Calculations on an O vacancy with added OH near the interface of nitrided SiO2 on the polar faces of 4H-SiC (0.9 Å into the amorphous SiO2 from interface 1, the Si face, (0001), of 4H-SiC against nitrided SiO2) with HISS (remark: one site in one model; a lower structure may be missing; the same calculation in HSE06 missed its lab check) yield an ε(+1/-1) − E_VBM, 4H-SiC of 3.53 eV.